First-principles data

CsLiTeBr6 (space group P312) by HSE06 → calculated energy gap 3.3 eV
Al4NP2Sb (space group P-4m2) by HSE06 → calculated energy gap 0.8 eV
KN3 (space group R-3m) by GW (G₀W₀@HSE06) → calculated energy gap 7.4 eV
NaIn<sub>3</sub>P<sub>2</sub>Te<sub>2</sub> (space group P-4m2, No. 115), -2% equibiaxial strain in (001) by PBEsol → calculated energy gap 0.2 eV
CaAg3B (space group P-6m2), on the lattice of CaPt3B by OFR2 → calculated energy gap 0.0 eV
LiZr3 (space group Pmmn) by PBEsol → calculated energy gap 0.0 eV
HfPdCu (space group P4/nmm) by HSE12+SOC → calculated energy gap 0.0 eV
Mg<sub>2</sub>Pd (space group I4/mcm, No. 140) by HSE06 → calculated energy gap 0.0 eV
RbKO<sub>2</sub> (space group C2/c, No. 15) by HSE06 → calculated energy gap 3.9 eV
HfVSe<sub>2</sub>Te<sub>2</sub> (space group P2/m, No. 10), lattice fixed to that of HfZrSe<sub>2</sub>Te<sub>2</sub> by rVV10 → calculated energy gap 0.0 eV
RbSrCO<sub>3</sub>F (space group P-6m2, No. 187), +1% equibiaxial strain in (10-10) by M06-SX → calculated energy gap 6.1 eV
TiNb<sub>4</sub>AlC<sub>2</sub> (space group P-6m2, No. 187) by optB86b-vdW → calculated energy gap 0.0 eV
ScMo<sub>5</sub> (space group C2/m, No. 12) by LDA → calculated energy gap 0.0 eV
CsTaOBrF<sub>3</sub> (space group P1, No. 1) by HSE06+D3(BJ) → calculated energy gap 4.4 eV
CdHg<sub>3</sub>ZnSe<sub>5</sub> (space group R3m, No. 160) by HISS+SOC → calculated energy gap 0.5 eV
Ti<sub>4</sub>AlSb (space group P-1, No. 2) by HSE06 → calculated energy gap 0.0 eV
alpha-quartz GeO2 (space group P3121), -1.6% uniaxial strain along [1-100] by LDA → calculated energy gap 3.4 eV; vs experimental value: unstrained GeO2 (hexagonal, quartz type, P3121): band gap 6.6 eV
ZrTiTe<sub>4</sub> (space group C2/m, No. 12) by HSE06+D3(BJ) → calculated energy gap 0.0 eV
HgZn<sub>2</sub>Te<sub>3</sub> (space group C2, No. 5) by r2SCANh → calculated energy gap 1.2 eV
CaCrBr<sub>5</sub>Cl (space group P1, No. 1) by HSE06 → calculated energy gap 0.6 eV
Mg<sub>2</sub>V<sub>2</sub>O<sub>7</sub> (space group P-1, No. 2), +1.6% [100] uniaxial strain by HSE06 → calculated energy gap 4.3 eV
SrAg (space group R-3m, No. 166) by HSE06 → calculated energy gap 0.0 eV
1T-HfS<sub>2</sub>, -4.5% [11-20] uniaxial strain by GW (G₀W₀@LDA) → calculated energy gap 1.5 eV; vs experimental value: unstrained HfS2 (P-3m1): band gap 2.0 eV (indirect)
LaPdGe<sub>2</sub>Si (space group I4mm, No. 107), +2% biaxial strain in (100), no Poisson relaxation by HISS → calculated energy gap 0.0 eV